DFT results

Calculations on Hf substituting for Zr in rutile-type ZrO2 (P42/mnm) (1 in 8) with PET-OMat-S (machine-learned potential) yield an energy of substitution of -0.39 eV.
With DFT (PBE), we obtain for an indium substitutional on tin (InSn) (site 2 of 2) in Ge5Si3Sn2 (Cm) (1 out of 6) an energy of substitution of 0.21 eV.
With PET-OMat-S (machine-learned potential), we obtain for a lead substitutional on aluminum (PbAl) in AlInO6Sc2 (R3) (1 out of 4) an energy of substitution of 6.28 eV.
With r2SCAN meta-GGA, we obtain for an indium substitutional on cadmium (InCd) in CdNaSb (Pnma) (1 out of 8) an energy of substitution of 0.55 eV.
Calculations on a selenium substitutional on phosphorus (SeP) in As2Ga4PSb (P3m1) (1 out of 4) with DFT (PBEsol) (remark: doubtful) yield an energy of substitution of 0.16 eV.
With r²SCAN+rVV10, we obtain for Co substituting for Ti in NaTiO2 (R3m) (1 in 7) an energy of substitution of 2.26 eV.
With PBE+D3, we obtain for a substitutional iodine dopant (ITe) in trigonal Te (P3_221) (1 out of 27) an energy of substitution of -0.09 eV.
Calculations on a germanium substitutional on aluminum (GeAl) (next to 1 As and 3 Sb) in Al3AsSb2 (P3m1) (1 out of 12) with PBE+D3 (remark: doubtful: it includes the strain energy of another functional's geometry) yield an energy of substitution of 1.08 eV.
With optB88-vdW, we obtain for a gallium substitutional on silicon (GaSi) (next to 5 Ge and 5 W) in GeSiW (Cm) (1 out of 12) (remark: doubtful: it includes the strain energy of another functional's geometry) an energy of substitution of 0.09 eV.
Calculations on a calcium substitutional on strontium (CaSr) in fluorite-type F2Sr (1 out of 8) with DFT (PBEsol) yield an energy of substitution of 0.15 eV.
Calculations on a bismuth substitutional on selenium (BiSe) in GaInSeTe (R3m) (+1% biaxial strain in the (0001) plane (indexed on the ordered cell), 1 in 7) with PBEsol+D3 (remark: doubtful: it includes the strain energy of another functional's geometry) yield an energy of substitution of 0.91 eV.
With DFT-LDA, we obtain for a tantalum substitutional on molybdenum (TaMo) in MoSe2Te2W (P-6m2) (1 out of 4) (remark: doubtful: it includes the strain energy of another functional's geometry) an energy of substitution of 0.07 eV.